According to PBEsol, a neutral Al interstitial (Al_i) in wurtzite AlAs (P63mc) (48-atom cell, As-rich) has an E_f of 3.6 eV.
According to TASK, the (11-20) surface of Zr3VIn2C2 (P3m1) (8.1 Å film) has an electron work function of 2.7 eV.
According to PBEsol, a substitutional Mg impurity at the Zn site (Mg_Zn) in FeZn2Al6 (P31m) (1 in 12) has a substitutional energy of 0.8 eV.
According to r2SCAN+D3(BJ), a (110) slab of ordered AlP0.5Sb0.5 (I-42d) (10.3 Å film) has a γ_surf of 0.9 J/m^2.
According to r2SCAN+SOC, Cd substituting for Al in TiPtAl (P63/mmc) (1 in 12) has a DOS within ~0.4 eV of EF of 0.660 states/eV per atom.
At the MACE-MPA-0 (machine-learned potential) level, a substitutional C impurity at the N site (C_N) (next to 3 Ta and 3 Ti) in Ti3TaAl2N2 (P3m1) (1 in 8) shows a substitutional energy of 1.2 eV.
At the TM level, a 2D form of Zr3S2Se4 (C2/m) (2 layers) shows a calculated direct gap Eg,dir of 0.808 eV.
According to HSE12s, Sb substituting for Ge in Sc4Ge2O (I4/mmm) (1 in 10) has a DOS within ~0.4 eV of EF of 0.622 states/eV per atom.
At the r²SCAN level, neutral antisite Ni on the Fe sublattice (Ni_Fe) in FeCoNi4 (Pmm2) (36-atom cell) shows an average nearest-neighbor outward relaxation at the defect site of -0.011 Å and a max. displacement of host atoms of 0.030 Å.
At the HSE06 level, a (010) slab of La2AlSi (Amm2) (6.7 Å film) shows a DOS within ~0.2 eV of EF of 0.968 states/eV per atom.
At the PBEsol level, a substitutional Sc impurity at the Zr site (Sc_Zr) in Cs2ZrO3 (Cmcm) (1 in 6) shows a substitutional energy of 2.8 eV.
At the r²SCAN level, a (110) slab of Pd2Au3CuSn6 (C2/m) (12.3 Å film) shows a γ_surf of 0.9 J/m^2.
According to HSE06, MgCd2Hg2Te5 (Cm) has a calculated widest band gap in the vicinity of the Fermi level of 0.838 eV and a calculated HOMO-LUMO gap of 0.838 eV.
According to DD-r2SCANH, a substitutional Sb impurity at the Ti site (Sb_Ti) in Hf2TiSiO8 (I-4m2) (1 in 4) has a calculated widest band gap in the vicinity of the Fermi level of 3.305 eV, a calculated HOMO-LUMO gap of 2.534 eV, a total spin moment per cell of 1 μ_B and a maximum local spin moment of 0.147 μ_B.
According to HSE06, a substitutional N impurity at the O site (N_O) in SrHOBr (C2/m) (1 in 8) has a substitutional energy of 5.2 eV.
At the PBEsol level, a (10-10) slab of ZrIrP (P-62m) (22.1 Å film) shows an electron work function of 3.5 eV.